{"compound": "NiCo₂Si₆", "space_group": "C2/m", "system": "neutral nickel-site vacancy, 36-atom cell", "method": "DFT (LDA)", "density of states N(E) averaged over approximately EF ± 0.4 eV [states/eV per atom]": 0.276}